Calculated properties

Calculations on N$_{O}$ in o-HfO$_2$ [Pca2$_1$, no. 29] (on the O site with 3 Hf neighbours at a mean 2.10 Å, net spin 1 μB at charge +2 and 0 μB at charge +1, in a metastable form at charge +2) with r²SCAN + one-dimensional multiphonon theory with HSE06 coupling (remark: from an extrapolated curve; other routes probably dominate; such values missed their lab check badly, and real capture can be far faster) yield a direct nonradiative multiphonon hole capture cross section at room temperature, initial charge state +1 of 3.5e-19 cm².
With PBEsol, we obtain for GaAs [F-43m, no. 216] (in shear on (111) along [1-10], other stresses relaxed) (remark: the same calculation in r2SCAN missed its lab check) an ideal shear strength (ISS) taken as the first peak in true stress of 5.85 GPa.
With r²SCAN, we obtain for an O atom (bonded to 1 In, 2 Ga and 1 Zn; to 2 Ga and 1 Zn without the defect; 3.83 Å from the defect) at an O vacancy with one H 2.1 Å away (charge -1; as H on metal; the missing O was bonded to 2 In, 1 Ga and 1 Zn; the metals nearest to the vacant site are In at 1.3 Å, In at 2.1 Å, Ga at 2.3 Å, Zn at 2.7 Å and Ga at 3.4 Å) in amorphous InGaZnO$_4$ quenched at 3 K/ps (remark: not checked against measurements; a learned potential made the glass; metals trap two of the electrons, and in HSE06 such forms are almost never as stable as charge +1; without the cell's charged background, about 0.2 eV higher per unit of positive charge; with the core hole its sign may differ) an initial-state O 1s binding energy relative to the average for oxygen in the defect-free film of 0.71 eV and an initial-state O 1s core-level binding energy shift relative to the same atom in the defect-free structure of 0.56 eV.
With HISS, we obtain for Tc on Si's site in α-quartz SiO2 [P3221] (net spin 3 μB at charge 0 and 4 μB at charge -1) (remark: such values missed their lab check) a Franck–Condon energy E$_{FC}$ in final charge state 0, from the ground-state geometry of initial charge state -1 of 1.73 eV, a Huang–Rhys factor for lattice relaxation after the charge-state change -1 → 0, evaluated in charge state 0 of 73, an accepting-mode phonon energy ħΩ for charge state 0, along the 0/-1 configuration coordinate of 20 meV, a Franck–Condon energy E$_{FC}$ in final charge state -1, from the ground-state geometry of initial charge state 0 of 1.67 eV, a Huang–Rhys factor for lattice relaxation after the charge-state change 0 → -1, evaluated in charge state -1 of 57 and an accepting-mode phonon energy ħΩ for charge state -1, along the 0/-1 configuration coordinate of 25 meV.
With r²SCAN+rVV10, we obtain for the band of the rock of CH3 bonded to Ru and Si (mixed with the rock of CH3 bonded to Si; the 3rd highest in wavenumber of 3 such; 3 modes per cell) at the reacting site before the step Cl* + SiMe3* → SiMe3Cl (earlier: SiMe3Cl dissociates at its bond to Cl) on bare Ru(0001) (1.0 nm² cell) (remark: not checked against measurements) an IR band intensity per simulation cell (electric field along the surface normal) of 1.9 km/mol.
Calculations on Au$_{Si}$-Li$_{i}$ in Si (charge -1, spin 1/2, about C1 symmetry, nucleus: Si with 3 Si at 2.34 to 2.37 Å, 1 Au at 2.44 Å and 1 Li at 2.71 Å, with the most spin) with HSE06 (remark: the isotropic part lacks core polarization) yield an isotropic ²⁹Si hyperfine parameter A$_{iso}$ of -181 MHz and an anisotropic ²⁹Si hyperfine constant b (A∥ = a + 2b) of -30.2 MHz.
Calculations on Zn$_{La}$ in A-type La$_2$O$_3$ (charge -2, spin 1/2, about Cs symmetry, nucleus: O with 4 La at 2.35 to 2.41 Å, 3.75 Å from the atom with the most spin) with r²SCAN on HSE06 geometries (remark: this charge is never the stable one; in a test radical the isotropic part was over 25% off the all-electron value) yield an isotropic ¹⁷O HFCC of -8.18 MHz and a uniaxial hyperfine constant b of the oxygen-17 nucleus (A∥ = a + 2b) of -3.72 MHz.
Calculations on W$_{i}$ in GaN (charge +1, spin 1/2, about Cs symmetry, nucleus: Ga with 4 N at 1.93 to 1.96 Å, 4.01 Å from the atom with the most spin, mean of 2 alike) with DD-PBE0 on HSE06 geometries (remark: the isotropic part lacks core polarization) yield a Fermi contact term for ⁶⁹Ga of -8.22 MHz and a ⁶⁹Ga anisotropic hyperfine parameter b (A∥ = a + 2b) of 0.85 MHz.
With r²SCAN+rVV10, we obtain for the reaction Si-O + H2 → Si-H + H-O of one molecule with one Si-O bond in amorphous SiOₓ with x = 1.75 (modelled as Si40O70) (at one 1.65 Å bond picked for a low transition state, with the attacked Si bonded to 3 O and 1 Si, and the leaving O to 2 Si at an angle of 135° to the bond, in the product) (remark: the glass is a bond-switching model) an attacked-Si Bader charge of 2.45 e, a net Bader charge on the departing O of -1.48 e, an AIM charge on the attacking hydrogen atom from the reactant molecule of -0.64 e and a Bader charge on the transferred H atom of 0.67 e.
Calculations on As$_{Ge}$-C$_{Ge}$ in Ge (net spin 0 μB at charge +1 and 1 μB at charge 0) with DD-r²SCAN (remark: the pair isn't bound at some charges) yield an ε(0/+) − E$_v$ of 0.24 eV and an E$_c$ − ε(0/+) of 0.47 eV.
With DD-PBE0 on r²SCAN geometries, we obtain for an additional Ti atom in porous low-k organosilicate (SiCOH) containing two CH3 groups for every three Si (charge 0, mean over cells' lowest sites) (remark: not checked against measurements; the glass is a bond-switching model; this method may prefer other sites) a solution energy with a gas-phase Ti atom as reference of -1.57 eV.
Calculations on Mn on Ge's site in rutile GeO2 [P42/mnm] (net spin 3 μB at charge 0 and 4 μB at charge -1) with HSE06 yield an ε(−/0) − E$_v$ of 2.46 eV and an E$_c$ − ε(−/0) of 1.32 eV.
Calculations on B$_{Si}$-B$_{Si}$ in 3C-SiC (3C polytype, charge -1, spin 1/2, about Cs symmetry, nucleus: Si with 4 C at 1.87 to 1.90 Å, 1.87 Å from the atom with the most spin, mean of 2 alike) with r²SCAN on HSE06 geometries (remark: the isotropic part lacks core polarization) yield an isotropic ²⁹Si hyperfine parameter A$_{iso}$ of 27.4 MHz and an anisotropic ²⁹Si hyperfine constant b (A∥ = a + 2b) of 0.88 MHz.
With r²SCAN+rVV10 + harmonic transition-state theory on rescaled rev-vdW-DF2 geometries and vibrations, we obtain for penetration of atomic fluorine into the silicon-terminated (011) surface of PtSi (axes b < a < c, the most weakly bound atom of an adsorbed layer of 10.1 F atoms/nm² (8 per cell), with the others left on the surface, from its most stable site on the surface to that up to 2.37 Å deep) (remark: not checked against measurements; the layer reconstructs the surface, and other reconstructions may be lower; metastable, as a structure with a displaced host atom lies lower; the saddle leads to a state with a displaced host atom; the saddle leads to a state with another adatom moved) a base-10 logarithm of the rate constant in s⁻¹ at 200 °C of -22.5, a base-10 logarithm of the rate constant in s⁻¹ at 300 °C of -16.4 and a base-10 logarithm of the rate constant in s⁻¹ at 400 °C of -12.1.
With r²SCAN+rVV10//rev-vdW-DF2, we obtain for the reaction of Rh(acac)2* with O* to form Rh(CH$_3$C(O)CHC(CH$_2$)O)(acac)* and OH* on the Rh(100) surface (acac: acetylacetonate) (remark: this method puts whole depositions too far uphill) a reaction energy with each species adsorbed separately of -0.40 eV.
Calculations on a single Mo adatom on graphene under 3% of biaxial tension with PBEsol (remark: the same calculation in r2SCAN+rVV10 missed its lab check on barriers; assumes that the spin changes freely along the path; functionals disagree on its spin) yield an E$_a$ for hopping along the fast-diffusion direction of 0.637 eV.